Compound & Space group & Method & Result \\
\hline
S1 Sn3 & Pmm2 & r²SCAN+rVV10 & ρλ along the worst axis 17.1 ×10⁻¹⁶ Ω m² \\
Cd6 Fe1 O8 & I4/mmm & r²SCAN+U & average electron effective mass 1.50 m_0 \\
Ag1 Br6 Ce1 Rb1 & P$\bar{3}$1c & r²SCAN+rVV10 & n(Rb 4p) per atom summed over filled states 6.0; Rb 4p-band center vs. VBM (occupied states) -9.66 eV; n(Ag 4d) per atom summed over filled states 9.9; Ag 4d-band center vs. VBM (occupied states) -1.96 eV; n(Ce 5d) per atom summed over filled states 2.0; n(Ce 4f) per atom summed over filled states 1.0 \\
Ag1 Ba1 Cu1 F6 & P312 & DFT (r2SCAN) & bulk modulus divided by modulus of rigidity 3.92; longitudinal speed of sound 3.98 km/s; speed of sound (transverse waves) 1.74 km/s; mean sound speed 1.96 km/s; Debye characteristic temperature 229 K; minimal lattice thermal conductivity (k$_{min}$) 0.64 W/(m·K) \\
KTiI3 & P1 & r²SCAN+U+rVV10 & hole eff. mass (a direction) 21 m_0 \\
Br2 I2 Mg1 Na2 & Cmmm & r²SCAN+rVV10 & nearest-neighbour bond length d(Mg–Br) 2.72 angstrom; nearest-neighbour bond length d(Mg–I) 2.93 angstrom; nearest-neighbour bond length d(Na–Br) 2.96 angstrom \\
Nb3IrN & Cmcm & DFT (r2SCAN) & partial DOS of Nb 4d states at E$_{F}$ per eV and Nb atom 0.89; partial DOS of Ir 5d states at E$_{F}$ per eV and Ir atom 0.58; partial DOS of N 2p states at E$_{F}$ per eV and N atom 0.072 \\
Hf2CrRh & P4/mmm & DFT (r2SCAN) & ρλ along the worst axis 30.6 ×10⁻¹⁶ Ω m²; current spin polarization -19 % \\
Ag1 K2 Pa1 Se4 & P2/m & r²SCAN+rVV10 & hole effective mass at 6 degrees from the crystallographic a direction 0.62 m_0; hole effective mass along b 1.0 m_0; hole effective mass at 6° from the normal to the ab plane 3.5 m_0 \\
As1 Be1 Ca1 H1 & R$\bar{3}$m & DFT (r2SCAN) & ab-plane effective electron mass 0.39 m_0; effective electron mass in the c direction 0.68 m_0 \\
I1 Nb1 Te4 & P2$_{1}$/c & r²SCAN+rVV10 & volume per atom 33.4 Å³ per atom \\
Ag1 Cu3 Zn4 & P4/mmm & DFT (r2SCAN) & shear modulus G 33.5 GPa; Young's modulus of elasticity 92.2 GPa; Poisson ratio (ν) 0.38; crystal density 8.78 g/cm³; bulk modulus 127 GPa; universal anisotropy 15 \\